Simulation summary

We ran DFT (r2SCAN) on VO(11-20) surface (R-3m, #166) (5.3-Å-thick slab) (remark: doubtful) and found that its IP is 2.91 eV.
When the (110) surface of Cd2OSe (I-42d) (5.9 Å film) is calculated with DFT (r2SCAN), the IP is 5.75 eV.